Compound  Theory  Remark  Adatom adsorption energy E_ads (gas-phase atom as zero, negative if bound) [eV]
individual antimony adatom on the surface of monolayer 1T-SnS2  r2SCAN+rVV10  not checked against measurements; may depend on the cell and k-mesh  -0.796
single Al adatom on Al(111) with 25% of the surface-layer atoms replaced by Ag  r2SCAN+rVV10  this method missed its lab check on metal adatoms; the added element's arrangement is assumed  -2.722
single Bi adatom on the W(211) surface  PBEsol  the same calculation in r2SCAN+rVV10 missed its lab check on metal adatoms  -5.095
lone Si ad-atom directly on TiC(100), with no layer in between  r2SCAN+rVV10  not checked against measurements  -4.045
single Na adatom on the Rh(100) surface  r2SCAN+rVV10  this method missed its lab check on metal adatoms; the program warned about an electronic state  -2.763
a single Co adatom on Ru(0001) with Mg in a quarter of its top layer  PBEsol  the same calculation in r2SCAN+rVV10 missed its lab check on metal adatoms; the added element's arrangement is assumed  -5.156
lone Sn ad-atom directly on RuAl(110), with no layer in between  r2SCAN+rVV10  this method missed its lab check on metal adatoms; the slab's magnetism may be an artefact  -4.647
isolated Co atom adsorbed on Ta(110) covered by two pseudomorphic Mo overlayers  PBEsol  the same calculation in r2SCAN+rVV10 missed its lab check on metal adatoms; the added element's arrangement is assumed  -5.006
Pt on C(111) diamond fully capped with H (one per top C atom), single-adatom limit  rev-vdW-DF2  the same calculation in r2SCAN+rVV10 missed its lab check on metal adatoms; it has partly or wholly broken a bond of the surface  -2.661
single Sb adatom on 4H-SiC(0001), with one H on each top Si atom  HSE06+D3(BJ)//r2SCAN+rVV10  not checked against measurements; it has partly or wholly broken a bond of the surface  -1.375
a single Si adatom on monolayer 1T-HfSe2  rev-vdW-DF2  not checked against measurements  -2.673
single P adatom on the Ir(100) surface  PBEsol  not checked against measurements  -6.986